Simulation summary

## bare Ru(0001) slab, reaction Ru(tmm)(CO)3 → C7H5O3Ru* + H* (by C-H scission; Ru(tmm)(CO)3 = tricarbonyl(trimethylenemethane)ruthenium) at a full inhibitor layer of pinacolborane (bound by HBpin → BC6H12O2* + ½ H2; 2.5 per nm²), 1.57 nm² supercell, gas pressure 10 Pa
transition-state theory on rev-vdW-DF2//r²SCAN+rVV10 results
remark: not checked against measurements; from a constrained structure, not a true saddle; the inhibitors move aside, over an unknown barrier; the top may be a constrained point on the way into the layer; with estimated vibrations
Arrhenius activation energy of the reaction from the adsorbed state at 250 °C: 1.98 eV
decadic logarithm of the rate coefficient in s⁻¹ for reaction out of the adsorbed state at 250 °C: -7.0
lg(k_rev/s⁻¹), T = 250 °C: 1.5
log10 of the reactive uptake coefficient at 250 °C: -22.2

## bare Cu(111) slab, reaction [C4H9S]* + HfCp(OMe)3 → OMe* + [C4H9S]Hf(C5H5)(OMe)2 (HfCp(OMe)3 = (cyclopentadienyl)trimethoxohafnium) at a full inhibitor layer of butanethiol (bound by BuSH → C4H9S* + ½ H2; 6.1 per nm²), 1.48 nm² supercell, gas pressure 10 Pa
transition-state theory on rev-vdW-DF2//r²SCAN+rVV10 results
remark: not checked against measurements; a surface atom is drawn up, over an unknown barrier; an inhibitor lifts off the surface, over an unknown barrier; from a constrained structure, not a true saddle; with estimated vibrations
Arrhenius activation energy of the reaction from the adsorbed state at 250 °C: 3.72 eV
decadic logarithm of the rate coefficient in s⁻¹ for reaction out of the adsorbed state at 250 °C: -25.4
log10 of the reactive uptake coefficient at 250 °C: -41.0

## OH- and H-passivated Si(100)-(2×1) with one of each on every dimer and the OH groups lined up on a single side of the row, reaction O-[C3H9Si]* + HfCl4 → O-HfCl3* + [C3H9Si]Cl at a full inhibitor layer of (dimethylamino)trimethylsilane (bound by SiMe3(NMe2) + H* → SiC3H9* + C2H7N; 3.4 per nm²), 1.18 nm² supercell, gas pressure 10 Pa
transition-state theory on HSE06-D3(BJ)//r²SCAN+rVV10 results
remark: not checked against measurements; from a constrained structure, not a true saddle; with estimated vibrations
Arrhenius activation energy of the reaction from the adsorbed state at 250 °C: 3.30 eV
decadic logarithm of the rate coefficient in s⁻¹ for reaction out of the adsorbed state at 250 °C: -20.3
log10 of the reactive uptake coefficient at 250 °C: -33.9

## bare W(110) slab, reaction [C6H5N]H* + Hf(NMe2)4 → [C6H5N]Hf(NMe2)3* + HNMe2 (Hf(NMe2)4 = tetrakis(dimethylamido)hafnium) at a full inhibitor layer of aniline (bound by aniline → C6H6N* + ½ H2; 2.7 per nm²), 1.48 nm² supercell, gas pressure 10 Pa
transition-state theory on r²SCAN+rVV10 results
remark: not checked against measurements; with estimated vibrations
Arrhenius activation energy of the reaction from the adsorbed state at 250 °C: 0.76 eV
log10(ν / s⁻¹) of the reaction out of the adsorbed state at 250 °C: 8.5
decadic logarithm of the rate coefficient in s⁻¹ for reaction out of the adsorbed state at 250 °C: 1.2
lg(k_rev/s⁻¹), T = 250 °C: 3.6
log10 of the reactive uptake coefficient at 250 °C: -9.6

## Cu2O(100) with 5.6 bridging OH per nm² (a model of copper's native oxide), carrying the product of MoCp2H2 → MoH(C5H5)2* + H*, reaction MoH(C5H5)2* + H2 → MoH2(C5H5)* + CpH, 1.43 nm² supercell, gas pressure 10 Pa
transition-state theory on rev-vdW-DF2//r²SCAN+rVV10 results
remark: not checked against measurements
Arrhenius activation energy of the reaction from the adsorbed state at 250 °C: 1.94 eV
decadic logarithm of the rate coefficient in s⁻¹ for reaction out of the adsorbed state at 250 °C: -8.5
lg(k_rev/s⁻¹), T = 250 °C: 1.2
activation energy from the local Arrhenius slope for gaseous product desorption at 250 °C: 0.92 eV
log10 of the rate coefficient for desorption of the gaseous product in s⁻¹ at 250 °C: 9.4
log10 of the reactive uptake coefficient at 250 °C: -20.9

## Si0.5Ge0.5(100) with OH on each dimer's Si and H on its Ge, on alternate sides of the row, reaction O-H* + MoCl5 → O-MoCl4* + HCl at a full inhibitor layer of (dimethylamino)trimethylsilane (bound by SiMe3(NMe2) + H* → SiC3H9* + C2H7N; 3.3 per nm²), less one molecule per cell,, 1.22 nm² supercell, gas pressure 10 Pa
transition-state theory on rev-vdW-DF2//r²SCAN+rVV10 results
remark: not checked against measurements; an electron may have moved between the precursor and the surface; one random arrangement of the alloy; with estimated vibrations
Arrhenius activation energy of the reaction from the adsorbed state at 400 °C: 0.84 eV
decadic logarithm of the rate coefficient in s⁻¹ for reaction out of the adsorbed state at 400 °C: 5.4
lg(k_rev/s⁻¹), T = 400 °C: 6.8
log10 of the reactive uptake coefficient at 400 °C: -4.6

## bare Pt(111) slab, reaction HfCl4 → HfCl3* + Cl* at a full inhibitor layer of pyridine (bound by pyridine → C5H4N* + ½ H2; 4.2 per nm²), less one molecule per cell,, 1.67 nm² supercell, gas pressure 10 Pa
transition-state theory on r²SCAN+rVV10 results
remark: not checked against measurements; from a constrained structure, not a true saddle; the inhibitors move aside, over an unknown barrier; the top may be a constrained point on the way into the layer; with estimated vibrations
Arrhenius activation energy of the reaction from the adsorbed state at 250 °C: 0.37 eV
log10(ν / s⁻¹) of the reaction out of the adsorbed state at 250 °C: 13.5
decadic logarithm of the rate coefficient in s⁻¹ for reaction out of the adsorbed state at 250 °C: 10.0
lg(k_rev/s⁻¹), T = 250 °C: 3.0
log10 of the gross forward rate per site in s⁻¹ at 250 °C, not corrected for the reverse reaction: 4.1

## β-Si3N4(0001) with 6.0 OH and 6.0 NH per nm², reaction O-H* + Mo(PhEt)2 → O-Mo(PhEt)(PhEt·H)* (Mo(PhEt)2 = bis(ethylbenzene)molybdenum), 1.50 nm² cell, gas at 10 Pa
transition-state theory on rev-vdW-DF2//r²SCAN+rVV10 results
remark: this method missed its lab check on sticking probabilities; a lower path may exist; the slab has a lower form
Arrhenius activation energy of the reaction from the adsorbed state at 250 °C: 1.43 eV
decadic logarithm of the rate coefficient in s⁻¹ for reaction out of the adsorbed state at 250 °C: -0.9
lg(k_rev/s⁻¹), T = 250 °C: 5.8
log10 of the gross forward rate per site in s⁻¹ at 250 °C, not corrected for the reverse reaction: -8.5